First-principles data

vdW-DF-cx predicts that Cd2Mg2SeTe3 [R3m] has a theoretical lowest direct bandgap of 1.180 eV.
HSE gives Sc5SbAs4 [Immm, No. 71] a formation energy from the elements of -1.49 eV atom⁻¹.
optB88-vdW predicts that CsZnTlF4 [I4mm] (+2% uniaxial strain along [001]) has an E_strain of 0.966 meV per atom and a σ (uniaxial, tension positive) of 0.830 GPa.
PET-OMat-S (machine-learned potential) gives W3NbC2N2 [Pmm2] (remark: without LO-TO splitting) a highest-frequency Γ mode without LO–TO splitting of 668 1/cm.